PBEsol at r²SCAN's lattice gives the Na_Zn–Ag_Zn center in wurtzite ZnO (charge -1, Cs symmetry) a mean distance from Na to 4 O neighbours (for the defect's Na) of 2.202 Å.